Computed values

quartz (SiO2) in P3_221, No. 154, P(Si)-Sn(Si) associate, charge 0, spin 1/2, about C1 symmetry, nucleus: O with 1 Si at 1.59 Å and 1 Sn at 1.96 Å, 1.96 Å from the atom with the most spin
functional: DD-PBE0 on HSE06 geometries
isotropic ¹⁷O HFCC: -57.9 MHz
¹⁷O anisotropic hfi parameter (A∥ − a)/2: -8.37 MHz
nuclear quadrupole coupling constant of ¹⁷O: -5.00 MHz
net unpaired spin inside the atomic Voronoi polyhedron: 0.050 electrons

α-Al2O3 in R-3c, No. 167, Cr(Al), charge +2, spin 1/2, about C1 symmetry, nucleus: O with 1 Cr at 1.82 Å and 3 Al at 1.92 to 2.07 Å, 1.82 Å from the atom with the most spin
functional: DD-PBE0 on HSE06 geometries
isotropic ¹⁷O HFCC: -0.63 MHz
¹⁷O anisotropic hfi parameter (A∥ − a)/2: -11.2 MHz
net unpaired spin inside the atomic Voronoi polyhedron: 0.023 electrons

monoclinic HfO2 in P21/c, Lu on Hf's site next to Y on Hf's site, charge -1, spin 1/2, about C1 symmetry, nucleus: O with 2 Hf at 2.00 to 2.09 Å and 1 Lu at 2.16 Å, 2.78 Å from the atom with the most spin
functional: DD-PBE0 on HSE06 geometries
remark: this charge is never the stable one
isotropic ¹⁷O HFCC: -7.38 MHz
¹⁷O anisotropic hfi parameter (A∥ − a)/2: -6.57 MHz
nuclear quadrupole coupling constant of ¹⁷O: 1.15 MHz
net unpaired spin inside the atomic Voronoi polyhedron: 0.037 electrons

m-ZrO2, N(O)-Sc(Zr) associate, charge -1, spin 1/2, on the O site with 4 Zr at a mean 2.21 Å, about C1 symmetry, nucleus: O with 3 Zr at 2.13 to 2.25 Å and 1 Sc at 2.20 Å, 2.75 Å from the atom with the most spin
functional: r2SCAN on HSE06 geometries
remark: this charge is never the stable one; in a test radical the isotropic part was over 25% off the all-electron value
isotropic ¹⁷O HFCC: -11.1 MHz
¹⁷O anisotropic hfi parameter (A∥ − a)/2: -5.65 MHz

wurtzite ZnO in P63mc, vanadium (V, which isn't a vacancy) on Zn's site, charge +1, spin 1, about C3v symmetry, nucleus: O with 1 V at 1.91 Å and 3 Zn at 2.02 to 2.04 Å, 1.91 Å from the atom with the most spin, mean of 3 alike
functional: PBEsol on HSE06 geometries
isotropic ¹⁷O HFCC: 1.22 MHz
¹⁷O anisotropic hfi parameter (A∥ − a)/2: 1.89 MHz
nuclear quadrupole coupling constant of ¹⁷O: -0.31 MHz
net unpaired spin inside the atomic Voronoi polyhedron: 0.026 electrons

hafnon (HfSiO4), F(O)-V(O) associate, charge -2, spin 1/2, about Cs symmetry, nucleus: O with 1 Si at 1.62 Å and 2 Hf at 2.11 to 2.25 Å, 3.91 Å from the atom with the most spin, mean of 2 alike
functional: PBEsol on HSE06 geometries
isotropic ¹⁷O HFCC: -12.1 MHz
¹⁷O anisotropic hfi parameter (A∥ − a)/2: -1.55 MHz
net unpaired spin inside the atomic Voronoi polyhedron: 0.025 electrons

tetragonal rutile SnO2, Al(Sn)-In(Sn) associate, charge -1, spin 1/2, about Cs symmetry, nucleus: O with 1 Al at 2.06 Å, 1 Sn at 2.18 Å and 1 In at 2.31 Å, with the most spin
functional: hybrid DFT (HSE06)
isotropic ¹⁷O HFCC: -51.8 MHz
¹⁷O anisotropic hfi parameter (A∥ − a)/2: -131 MHz
nuclear quadrupole coupling constant of ¹⁷O: -13.6 MHz
ηQ: 0.26
net unpaired spin inside the atomic Voronoi polyhedron: 0.899 electrons
PAW-sphere s spin population of the atom: 0.013 electrons

ordered Hf0.5Zr0.5O2 in Pc, No. 7, La(Hf)-N(O) associate, polar orthorhombic phase, Hf and Zr in alternate (001) planes, charge +1, spin 1/2, on the O site with 2 Hf and 2 Zr at a mean 2.19 Å, about C1 symmetry, nucleus: O with 1 N at 1.36 Å, 1 Hf at 2.27 Å and 2 Zr at 2.35 to 2.38 Å, 1.36 Å from the atom with the most spin
functional: hybrid DFT (HSE06)
remark: this charge is never the stable one
isotropic ¹⁷O HFCC: -24.6 MHz
¹⁷O anisotropic hfi parameter (A∥ − a)/2: -39.5 MHz
nuclear quadrupole coupling constant of ¹⁷O: -11.0 MHz
ηQ: 0.20
net unpaired spin inside the atomic Voronoi polyhedron: 0.221 electrons
PAW-sphere s spin population of the atom: 0.004 electrons

beta-Ga2O3 in C2/m, No. 12, C(O)-Si(Ga) associate, charge 0, spin 1/2, on the Ga site with 4 O at a mean 1.84 Å and the O site with 3 Ga at a mean 1.87 Å, about C1 symmetry, nucleus: O with 1 Si at 1.67 Å and 2 Ga at 2.01 to 2.06 Å, 2.8 Å from the atom with the most spin
functional: DD-PBE0 on HSE06 geometries
isotropic ¹⁷O HFCC: -9.46 MHz
¹⁷O anisotropic hfi parameter (A∥ − a)/2: -3.88 MHz
nuclear quadrupole coupling constant of ¹⁷O: 4.62 MHz
net unpaired spin inside the atomic Voronoi polyhedron: 0.023 electrons

rutile TiO2 in P4_2/mnm, No. 136, Hg(Ti), charge -1, spin 1/2, about Ci symmetry, nucleus: O with 3 Ti at 1.95 to 1.96 Å, 4.55 Å from the atom with the most spin, mean of 2 alike
functional: PBEsol on HSE06 geometries
remark: this charge is never the stable one
isotropic ¹⁷O HFCC: -2.25 MHz
¹⁷O anisotropic hfi parameter (A∥ − a)/2: -0.85 MHz
nuclear quadrupole coupling constant of ¹⁷O: 0.89 MHz
net unpaired spin inside the atomic Voronoi polyhedron: 0.006 electrons

MgO in Fm-3m, Ga on Mg's site next to N on O's site, charge +1, spin 1/2, about C2v symmetry, nucleus: O with 1 Ga at 2.06 Å and 5 Mg at 2.11 to 2.18 Å, 2.88 Å from the atom with the most spin, mean of 4 alike
functional: DD-PBE0 on HSE06 geometries
isotropic ¹⁷O HFCC: -0.55 MHz
¹⁷O anisotropic hfi parameter (A∥ − a)/2: -1.96 MHz
nuclear quadrupole coupling constant of ¹⁷O: -2.26 MHz
net unpaired spin inside the atomic Voronoi polyhedron: 0.008 electrons

tetragonal SrTiO3 in I4/mcm, Mo on Ti's site, charge +1, spin 1/2, about C1 symmetry, nucleus: O with 1 Ti at 1.93 Å, 1 Mo at 2.00 Å and 2 Sr at 2.70 to 2.76 Å, 2.0 Å from the atom with the most spin
functional: hybrid DFT (HSE06)
remark: some of the distortion may be the host's own
isotropic ¹⁷O HFCC: 0.73 MHz
¹⁷O anisotropic hfi parameter (A∥ − a)/2: -5.98 MHz
nuclear quadrupole coupling constant of ¹⁷O: -1.93 MHz
ηQ: 0.27
net unpaired spin inside the atomic Voronoi polyhedron: 0.045 electrons
p contribution to the site's PAW-sphere spin magnetisation: 0.020 electrons

cubic Y2O3 in Ia-3, No. 206, Al(Y)-O(i) associate, charge +1, spin 1/2, on the Y site with 6 O at a mean 2.28 Å, about C1 symmetry, nucleus: O with 1 O at 1.44 Å and 3 Y at 2.24 to 2.37 Å, 3.42 Å from the atom with the most spin
functional: hybrid DFT (HSE06)
remark: this charge is never the stable one
isotropic ¹⁷O HFCC: -2.45 MHz
¹⁷O anisotropic hfi parameter (A∥ − a)/2: -7.10 MHz
nuclear quadrupole coupling constant of ¹⁷O: -18.0 MHz
ηQ: 0.08
net unpaired spin inside the atomic Voronoi polyhedron: 0.030 electrons
p contribution to the site's PAW-sphere spin magnetisation: 0.025 electrons

hexagonal La2O3 in P-3m1, Zn on La's site, charge 0, spin 1/2, about Cs symmetry, nucleus: O with 4 La at 2.38 to 2.46 Å, 2.97 Å from the atom with the most spin, mean of 2 alike
functional: hybrid DFT (HSE06)
remark: a lower, rearranged state exists
isotropic ¹⁷O HFCC: -2.33 MHz
¹⁷O anisotropic hfi parameter (A∥ − a)/2: -3.65 MHz
nuclear quadrupole coupling constant of ¹⁷O: -0.67 MHz
ηQ: 0.19
net unpaired spin inside the atomic Voronoi polyhedron: 0.019 electrons
p contribution to the site's PAW-sphere spin magnetisation: 0.018 electrons